Relaxed structures from a DFT study of these cases:
- the reaction PdH* + Cl* + H2(g) → PdH2* + HCl(g) at a top Pd atom (originally bonded to 4 Cl) on α-PdCl2(110)
- the reaction PdH2* → Pd vacancy + PdH2(g) at a top Pd atom (originally bonded to 4 Cl) on α-PdCl2(110)
- the reaction Pd* + 2 Cl* → Pd vacancy + PdCl2(g) at a top Pd atom (originally bonded to 4 Cl) on α-PdCl2(110)
- the reaction Pd* + 2 Cl* + 2 H2(g) → Pd vacancy + PdH2(g) + 2 HCl(g) at a top Pd atom (originally bonded to 4 Cl) on α-PdCl2(110)
- the vacancy left by removing a top Pd atom (originally bonded to 4 Cl) and 2 Cl on α-PdCl2(110)
- the etch reaction PdCl2(s) + 2 H2(g) → PdH2(g) + 2 HCl(g) of bulk PdCl2 (Pnnm)
- a top Pd atom (originally bonded to 4 Cl) carrying 1 H (the surface has 1 Cl fewer) on α-PdCl2(110)
- a top Pd atom (originally bonded to 4 Cl) carrying 2 H (the surface has 2 Cl fewer) on α-PdCl2(110)

They can include metastable forms and reference structures, such as a clean host or a free molecule. Learned potentials proposed many of the starting structures, and made any amorphous part.

A slab (46 Cl, 2 H and 24 Pd atoms), relaxed in r2SCAN+rVV10 with the first 20 atoms held:
72
Lattice="13.2985 0 0 6.4494 11.6299 0 0 0 30" pbc="T T F"
Cl 9.604 1.729 6
Cl 7.892 4.637 6
Cl 6.179 7.544 6
Cl 17.766 10.452 6
Cl 6.134 1.641 6.928
Cl 4.422 4.548 6.93
Cl 16.008 7.456 6.928
Cl 14.296 10.364 6.93
Pd 11.44 0.853 7.105
Pd 3.921 2.296 7.088
Pd 9.727 3.76 7.105
Pd 15.507 5.203 7.088
Pd 8.015 6.668 7.105
Pd 13.795 8.111 7.088
Pd 6.303 9.575 7.104
Pd 12.083 11.018 7.088
Cl 3.413 0.039 7.16
Cl 1.701 2.946 7.162
Cl 13.287 5.854 7.16
Cl 11.575 8.761 7.162
Cl 8.191 8.729 8.132
Cl 11.596 2.902 8.16
Cl 9.886 5.811 8.156
Cl 6.464 11.628 8.152
Cl 8.518 1.087 9.526
Cl 6.797 4.013 9.521
Cl 5.155 6.95 9.468
Cl 16.706 9.828 9.524
Cl 14.999 6.851 10.447
Cl 5.12 1.047 10.468
Cl 3.402 3.953 10.542
Cl 13.29 9.762 10.466
Pd 10.397 0.247 10.587
Pd 2.901 1.694 10.599
Pd 8.667 3.147 10.575
Pd 14.482 4.598 10.597
Pd 7.003 6.076 10.553
Pd 12.782 7.509 10.588
Pd 5.304 8.99 10.555
Pd 11.071 10.419 10.58
Cl 13.978 2.343 10.703
Cl 12.264 5.253 10.686
Cl 10.57 8.164 10.679
Cl 8.852 11.069 10.663
Cl 10.528 2.304 11.647
Cl 8.848 5.191 11.643
Cl 7.207 8.144 11.574
Cl 18.732 11.034 11.637
Cl 4.249 6.366 12.903
Cl 15.723 9.209 13.015
Cl 7.486 0.465 13.071
Cl 5.794 3.4 13.058
H 1.782 2.98 13.93
Cl 14.406 6.122 13.929
Cl 3.907 0.561 13.951
Pd 1.604 1.278 13.997
Pd 13.565 4.003 13.968
H 12.044 5.034 14.035
Pd 6.062 5.484 14.021
Pd 12.218 6.73 13.979
Pd 17.651 8.396 14.005
Cl 12.372 9.151 13.983
Pd 10.129 9.817 14.015
Cl 12.722 1.891 14.143
Pd 7.657 2.523 14.107
Cl 9.913 7.444 14.146
Pd 15.838 11.255 14.087
Cl 7.89 10.497 14.165
Cl 6.245 7.552 15.043
Cl 9.469 1.635 15.23
Cl 7.833 4.561 15.189
Cl 17.708 10.402 15.157

A slab (46 Cl, 2 H and 24 Pd atoms), relaxed in r2SCAN+rVV10 with the first 20 atoms held:
72
Lattice="13.2985 0 0 6.4494 11.6299 0 0 0 30" pbc="T T F"
Cl 9.604 1.729 6
Cl 7.892 4.637 6
Cl 6.179 7.544 6
Cl 17.766 10.452 6
Cl 6.134 1.641 6.928
Cl 4.422 4.548 6.93
Cl 16.008 7.456 6.928
Cl 14.296 10.364 6.93
Pd 11.44 0.853 7.105
Pd 3.921 2.296 7.088
Pd 9.727 3.76 7.105
Pd 15.507 5.203 7.088
Pd 8.015 6.668 7.105
Pd 13.795 8.111 7.088
Pd 6.303 9.575 7.104
Pd 12.083 11.018 7.088
Cl 3.413 0.039 7.16
Cl 1.701 2.946 7.162
Cl 13.287 5.854 7.16
Cl 11.575 8.761 7.162
Cl 0.026 0.004 8.137
Cl 9.9 5.813 8.145
Cl 11.601 2.913 8.156
Cl 8.146 8.704 8.189
Cl 8.545 1.059 9.538
Cl 6.844 4.008 9.488
Cl 16.761 9.825 9.498
Cl 5.021 6.856 9.676
Cl 3.317 3.972 10.317
Cl 13.279 9.73 10.306
Cl 5.108 1.066 10.478
Pd 8.717 3.136 10.547
Pd 11.074 10.432 10.524
Pd 10.455 0.239 10.568
Pd 2.877 1.714 10.567
Pd 6.954 6.024 10.632
Cl 10.556 8.184 10.566
Pd 5.273 8.942 10.643
Cl 13.949 2.355 10.654
Cl 14.977 6.857 10.681
Pd 12.767 7.52 10.722
Cl 8.866 11.085 10.703
Pd 14.442 4.618 10.835
Cl 12.248 5.342 11.483
Cl 10.593 2.298 11.625
Cl 8.893 5.197 11.571
Cl 18.813 11.045 11.592
Cl 7.058 8.023 11.798
Cl 6.229 3.006 12.987
Cl 16.068 8.831 13.018
Cl 7.902 0.067 13.096
H 3.009 2.556 13.058
Cl 4.131 5.578 13.456
Pd 12.208 6.785 13.548
Pd 2.304 3.92 13.794
Cl 9.914 7.405 13.848
Pd 2.604 1.235 14.028
Cl 14.32 6.026 14.023
Pd 8.11 2.159 14.055
Cl 13.813 2.281 14.128
Cl 8.346 10.449 14.053
Pd 16.281 10.869 14.06
Pd 6.241 4.95 14.22
Pd 4.472 7.817 14.234
Pd 10.505 9.624 14.181
Cl 4.721 0.207 14.265
H 3.076 2.691 14.689
Cl 12.587 8.759 14.716
Cl 8.301 4.263 15.015
Cl 18.178 9.96 15.029
Cl 9.966 1.294 15.141
Cl 6.2 6.888 15.468

A slab (46 Cl, 2 H and 24 Pd atoms), relaxed in r2SCAN+rVV10 with the first 20 atoms held:
72
Lattice="13.2985 0 0 6.4494 11.6299 0 0 0 30" pbc="T T F"
Cl 9.604 1.729 6
Cl 7.892 4.637 6
Cl 6.179 7.544 6
Cl 17.766 10.452 6
Cl 6.134 1.641 6.928
Cl 4.422 4.548 6.93
Cl 16.008 7.456 6.928
Cl 14.296 10.364 6.93
Pd 11.44 0.853 7.105
Pd 3.921 2.296 7.088
Pd 9.727 3.76 7.105
Pd 15.507 5.203 7.088
Pd 8.015 6.668 7.105
Pd 13.795 8.111 7.088
Pd 6.303 9.575 7.104
Pd 12.083 11.018 7.088
Cl 3.413 0.039 7.16
Cl 1.701 2.946 7.162
Cl 13.287 5.854 7.16
Cl 11.575 8.761 7.162
Cl 11.606 2.916 8.146
Cl 8.201 8.737 8.113
Cl 9.879 5.799 8.176
Cl 6.461 11.628 8.156
Cl 5.158 6.921 9.427
Cl 8.554 1.051 9.475
Cl 6.743 3.933 9.567
Cl 16.675 9.771 9.556
Cl 13.269 9.755 10.34
Cl 3.294 4.015 10.377
Pd 6.982 6.025 10.535
Cl 10.559 8.197 10.528
Pd 5.306 8.951 10.536
Pd 11.061 10.455 10.546
Pd 10.419 0.21 10.567
Cl 5.094 1.088 10.555
Pd 2.866 1.747 10.603
Pd 8.66 3.09 10.565
Cl 13.938 2.392 10.655
Pd 12.762 7.544 10.749
Cl 8.855 11.116 10.712
Cl 14.974 6.883 10.81
Pd 14.435 4.642 10.915
Cl 12.218 5.36 11.518
Cl 7.236 8.112 11.498
Cl 10.59 2.293 11.568
Cl 18.739 10.985 11.638
Cl 8.782 5.109 11.669
Cl 4.361 6.352 12.901
Cl 7.686 0.455 13.004
Cl 5.787 3.291 13.212
Cl 15.772 9.157 13.159
Pd 12.181 6.733 13.571
H 2.92 4.351 13.704
Cl 9.898 7.347 13.765
H 2.798 2.569 13.876
Pd 14.858 3.705 13.864
Pd 2.156 1.023 13.994
Cl 13.312 1.846 14.039
Pd 17.756 8.361 14.048
Cl 8.126 10.305 14.025
Pd 7.768 2.486 14.117
Pd 6.11 5.413 14.084
Cl 14.284 5.974 14.137
Pd 10.333 9.601 14.131
Pd 16.009 11.255 14.082
Cl 4.368 0.237 14.235
Cl 12.454 8.78 14.673
Cl 6.39 7.513 15.007
Cl 9.736 1.718 15.055
Cl 17.833 10.365 15.203
Cl 7.835 4.471 15.3

A molecule (2 H and 1 Pd atoms), relaxed in r2SCAN+rVV10:
3
pbc="F F F"
Pd 0.361 -0.713 0.118
H 0.315 0.485 -0.794
H -0.676 0.228 0.675

A molecule (2 H and 1 Pd atoms), relaxed in r2SCAN+rVV10:
3
pbc="F F F"
Pd 0 0 0.001
H -1.069 -1.231 -0.024
H 1.069 1.231 0.023
